First-principles data

V₂C₁₈SbTe₃ (space group P-3m1) by r²SCAN -> volume per atom 14.5 A^3/atom